| Formula | Symmetry | System | experimental value | Method | Remark | Ionization potential (IP) [eV] |
|---|---|---|---|---|---|---|
| zinc-blende Ge0.5Si0.5 | - | (100) facet, terminated by Si over Ge, from the bulk band edges | - | DFT-HSE06 | - | 5.16 |
| rhombohedral magnesium zirconate | R3c | (11-20) facet, terminated by O over 2 O, from the bulk band edges | - | DFT-HSE06 | - | 8.34 |
| monoclinic BiN2F3 | P21/m | (10-4) facet, terminated by 3 F (out of BiN2F3) over BiN2 (out of BiN2F3) and BiN2F3, from the bulk band edges | - | r²SCAN+rVV10 | - | 8.18 |
| rhombohedral NiPdO3 | R-3 | (0001) facet, terminated by Ni over 3 O, from the bulk band edges | - | DFT-HSE06 | - | 6.62 |
| ErMn2O5 | Pbam | (100) surface, ending in O over O and Er, from the bulk band edges | - | DFT-HSE06 | 4f levels left out | 6.62 |
| rhombohedral holmium aluminum borate | R32 | (11-23) facet, terminated by O (out of Al2BO) over a half-occupied layer of B, Ho, a half-occupied layer of O, O, O (out of 3 O), AlBO (out of Al2BO), 2 O, a half-occupied layer of O and Al, from the bulk band edges | - | DFT-HSE06 | 4f levels left out | 8.43 |
| rock-salt MgSe | Fm-3m | (100) surface, ending in MgSe over MgSe, from the bulk band edges | - | DFT-r2SCAN | - | 5.43 |
| triclinic Cs4B9S9 | P-1 | (100) facet, terminated by Cs3S over S, from the bulk band edges | - | DFT-HSE06 | - | 5.05 |
| cuprite (cuprous oxide) | - | (221) facet, terminated by a half-occupied layer of Cu over O, from the bulk band edges | Cu2O (Pn-3m): ionisation energy = 5.15 eV (photoemission threshold) | DFT-r2SCAN | - | 4.91 |
| monoclinic AuAsO4 | C2/c | (11-1) facet, terminated by O (out of AsO2) over AsO (out of AsO2) and O, from the bulk band edges | - | DFT-r2SCAN | - | 7.99 |
| monoclinic BaSr3Zr4O12 | Pm | (010) facet, terminated by O over O and 2 Zr, from the bulk band edges | - | DFT-r2SCAN | - | 5.84 |
| orthorhombic BaNiPdO4 | Imma | (101) facet, terminated by a half-occupied layer of Ni over Ba, from the bulk band edges | - | r²SCAN+U | - | 2.03 |
| triclinic C12H10Cl3N2Sb | P-1 | (1-10) facet, terminated by H over Cl, from the bulk band edges | - | r²SCAN+rVV10 | - | 5.76 |
| orthorhombic ordered Sn0.25Ge0.75Te | Pmn21 | (100) facet, terminated by Ge2Te2 over SnGeTe2, from the bulk band edges | - | DFT-HSE06 | - | 4.50 |
| monoclinic TeSe2 | C2/m | (111) facet, terminated by TeSe2 over TeSe2, from the bulk band edges | - | r²SCAN+rVV10 | - | 5.06 |
| monoclinic Ba2YAlO5 | P21/c | (100) facet, terminated by O over Ba, from the bulk band edges | - | DFT-r2SCAN | - | 5.99 |
| orthorhombic SrLaAgSeS2 | Cmcm | (011) facet, terminated by Ag over S, from the bulk band edges | - | r²SCAN+rVV10 | - | 6.08 |
| LiSr2Fe2N3 | C2/c | (110) surface, ending in FeN over Sr, from the bulk band edges | - | DFT-r2SCAN | - | 2.88 |
| RbAu | Pm-3m | (211) surface, ending in RbAu over RbAu, from the bulk band edges | - | DFT-r2SCAN | - | 3.19 |
| α-SrCN2 | Pnma | (010) surface, ending in SrCN2 over SrCN2, from the bulk band edges | - | DFT-HSE06 | - | 5.08 |
| orthorhombic ordered K0.75Li0.25Si | Pnma | (010) facet, terminated by a half-occupied layer of Li over K, from the bulk band edges | - | DFT-r2SCAN | - | 2.91 |
| PbBiO(AsO4) | C2/m | (11-1) surface, ending in Pb over O, from the bulk band edges | - | DFT-HSE06 | - | 5.63 |
| α-uranyl hydroxide | - | (111) facet, terminated by H over O, from the bulk band edges | - | r²SCAN+rVV10 | - | 6.97 |
| monoclinic La3VO5(OH)3 | P21/m | (12-1) facet, terminated by H (out of VOH) over O, H, O2H, O, VO (out of VOH) and La, from the bulk band edges | - | DFT-HSE06 | - | 4.72 |